First-principles data

Compound & Space group & Case & Theory & Remark & Result \\
\hline
180° wall between polar domains on the (31-40) plane of wurtzite ZnO & - & an IDB* with a kink every 3½ cells, whose step moves those kinks, at +3% biaxial strain across the polar axis & HSE06 on r2SCAN+rVV10 geometries & not checked against measurements; small changes of the gap are unreliable & computed electronic band gap (of a single domain, on the supercell's k-mesh) 2.51 eV; computed electronic band gap (with the walls, on the supercell's k-mesh) 2.51 eV; VBM position relative to the single-domain VBM 0.02 eV; CBM relative to the single-domain CBM 0.01 eV \\
amorphous InGaZnO4 of low density (4.75 g/cm³) & - & Ga atom (neighbours O at 1.83, 1.83, 1.84 and 1.86 Å; nearest metal In at 2.98 Å; 3.48 Å from the defect) at interstitial H (charge 0; as H on metal; nearest metals Zn at 1.6 Å, Ga at 3.5 Å, Ga at 4.1 Å, Ga at 4.2 Å and In at 4.4 Å) & r2SCAN & a learned potential made the glass; this form is never the stable one in HSE06 & spin-up minus spin-down s-electron count in the atomic PAW sphere -0.002 electrons; on-site p spin magnetisation within the PAW radius -0.002 electrons; d contribution to the atomic spin moment inside the PAW sphere 0.003 electrons \\
Si2N2O on Si(001) & - & O atom (bonded to 2 Si at 1.59 to 1.62 Å with an angle of 132°; 4.7 Å into the amorphous Si2N2O from the interface) in a stack & PBEsol ΔSCF on HSE06 geometries & atoms' shifts narrowly missed their lab check; one small model of the interface & O 1s CLS vs. mean BE inside a-Si2N2O 0.00 eV; O 1s binding energy shift without final-state screening, measured from the average line inside the amorphous Si2N2O -0.04 eV; O 1s binding-energy shift due to final-state effects (reference: average line inside the amorphous Si2N2O film) 0.04 eV \\
hafnium zirconium oxide HfZrO4 & Pc & oxygen-site vacancy (VO), on the O site with 2 Hf + 1 Zr neighbours at a mean 2.11 Å, net spin 0 μB at charge +2 and 1 μB at charge +1 & DD-r2SCAN & from an extrapolated curve; such barriers missed their lab check, and real ones can be far lower & classical electron capture barrier at charge +2 from the configuration coordinate diagram 0.28 eV \\
initially bare monoclinic ZrO2(-111), after replacing 5.3 O per nm² by 2 Cl each & - & reaction O(surface) + Cl2(g) → 2 Cl(surface) + 1/2 O2(g), 1.33 nm² cell & r2SCAN+rVV10 & not checked against measurements; a rebuilt layer, which a real surface needn't reach & coverage-averaged reaction energy, 0 → this coverage -0.60 eV \\
a-HfO2 with an OH site density of 6.7 sites/nm² & - & reaction Hf(MeCp)2Me2 → Hf(MeCp)2Me* + Me* (Hf(MeCp)2Me2 = dimethylbis(methylcyclopentadienyl)hafnium), 1.19 nm² cell, gas at 10 Pa & transition-state theory on ωB97M-V//r2SCAN+rVV10 & r2SCAN+rVV10 missed its lab check on sticking probabilities; a lower path may exist; crowded by its periodic images; one patch of a glass that a learned potential made; other bonds change too; with estimated vibrations & decadic logarithm of the rate coefficient in s⁻¹ for reaction out of the adsorbed state at 250 °C -3.3 \\
gaseous Mo(cod) & - & name: (1,5-cyclooctadiene)molybdenum & PBE0-D3(BJ)//ωB97X-D3(BJ) & not checked against measurements; a ground state's spin is unsure & adiabatic IP 6.16 eV; EA (adiabatic) 0.49 eV; vertical detachment energy (VDE) of the anion 0.46 eV \\
β-phase ZrF4(100) with a single added ZrF4 unit & - & reaction Zr* + 4 F* + 3 SiCl4(g) → ZrFCl3(g) + 3 SiFCl3(g) at the added Zr atom (originally bonded to 6 F), 1.54 nm² cell & rev-vdW-DF2//r2SCAN+rVV10 & r2SCAN+rVV10 missed its lab check on which materials etch & net reaction energy per atom removed 0.58 eV \\
w-AlN(0001) capacitor (Au(111) electrodes, shorted, V = 0) & - & 8 cation planes thick, fcc Au strained to fit the film, abrupt single-domain model & self-consistent HSE06 on r2SCAN+rVV10 geometries & the same calculation in HSE06 missed its lab check; the electrode is strained by up to 6.6%; a hybrid is unreliable in the metal & electron Schottky barrier height with polarization pointing away from the interface 4.61 eV; electron barrier Φe at the interface with positive bound polarization charge 3.18 eV; hole SBH at the interface on the tail side of the polarization vector 1.03 eV; hole Schottky barrier height with polarization pointing toward the interface 2.46 eV \\
Zr_Mo-V_Te defect pair in a free-standing 2H-MoTe2 monolayer & - & - & HSE06 & - & lowest-energy charge state for a mid-gap Fermi level -1 e; most positive thermodynamically stable charge 1 e; q_min (stable charge states) -2 e \\
aqueous cleavage of the Si-O bond of Si(OSiH3)2(SiH3)-OSiH3 (a cluster model of silicon's native oxide) by water & - & 3 further explicit waters, in pure water, associative path & ωB97M-V/C-PCM//B3LYP-D4 & this method missed its lab check & Gibbs free energy of association of the separated reactants into the reactant complex at 25 °C 37.4 kJ mol⁻¹; free energy of TS1 with respect to the isolated reactants at 25 °C (Si–O formation with 2 H transfers) 107.4 kJ mol⁻¹; Gibbs free energy of the intermediate (adduct) relative to the separated reactants at 25 °C 93.2 kJ mol⁻¹; ΔG of the product complex vs. separated reactants (25 °C) 36.9 kJ mol⁻¹ \\
pristine RuAl (110) facet & - & surface Ru atom (bonded to 6 Al and 4 Ru, and to Ge and Cl of the adsorbate; 0.2 Å above the adsorbate-free surface's top heavy atom) beside reacted GeCl4 (split into ClGe (on Ru) and 3 × Cl (on Al and Ru)), coverage 1.00 per nm² & r2SCAN on r2SCAN+rVV10 geometries & other products may be lower & ground-state QTAIM charge of Ru -1.42 e; net Bader charge of the core-ionized ruthenium atom, core-hole charge included -1.31 e \\
reaction RuO4(g) + 1/3 (CH3)3CNH2(g) → Ru(s) + 4/3 CO2(g) + 1/3 NH3(g) + 4/3 H2O(g) & - & - & RPBE//rev-vdW-DF2 & this method missed its lab check, putting depositions too far uphill & electronic energy change of the reaction, ΔE -4.40 eV; reaction Gibbs energy at 200 °C with all gaseous species at partial pressures of 1 bar -5.57 eV; reaction Gibbs energy at 300 °C with all gaseous species at partial pressures of 1 bar -5.82 eV; reaction Gibbs energy at 400 °C with all gaseous species at partial pressures of 1 bar -6.06 eV \\
the gas-phase reaction SiCl3(CH2CH2CH3) + Si(O)(OSiH3)2 → SiCl(OSiH3)2(OSiCl2(CH2CH2CH3)) & - & second reactant: a molecular model of a silanone, which is an Si=O; surface modeled: silica & ωB97M-V//ωB97X-D3(BJ) & not checked against measurements & enthalpy of reaction at 298 K -323.8 kJ mol⁻¹; reaction Gibbs energy ΔrG at 100 °C and 1 bar -251.3 kJ mol⁻¹; reaction Gibbs energy ΔrG at 200 °C and 1 bar -231.3 kJ mol⁻¹; reaction Gibbs energy ΔrG at 300 °C and 1 bar -211.4 kJ mol⁻¹; reaction Gibbs energy ΔrG at 400 °C and 1 bar -191.7 kJ mol⁻¹ \\
the gas-phase dissociation Ga(tBu) → Ga + tBu & - & - & ωB97M-V//ωB97X-D3(BJ) & not checked against measurements & D_0 2.12 eV \\
aqueous-phase hydrolysis of the Si-O linkage by H3O⁺ in the Si(OH)3-OSi(OH)3 cluster representing SiO2 & - & 2 further explicit waters, etchant at 1 mol/L, associative path & ωB97M-V/C-PCM//B3LYP-D4 & this method missed its lab check; probably too high, as the hydronium must stay beside the bond & Gibbs free energy of activation ΔG‡ at 25 °C for the greatest climb from the reactants or any previously reached minimum 73.7 kJ mol⁻¹; decadic logarithm of the Eyring–Polanyi rate per bond in s⁻¹ at 25 °C with etchant at 1 mol dm⁻³ -0.1 \\